r2SCAN+rVV10 run on IrAsSe (Pca21) finished: net moment = 0.0 μB per atom
r²SCAN run on tetragonal NaZnSi (P4/nmm, #129) finished: net moment = 0.0 μB per atom
r²SCAN run on hexagonal Yb2Bi (P6_3/mmc, #194) finished: net moment = 0.0 μB per atom
GGA-PBEsol run on monoclinic K2CdSnS4 (C2, #5) finished: net moment = 0.0 μB per atom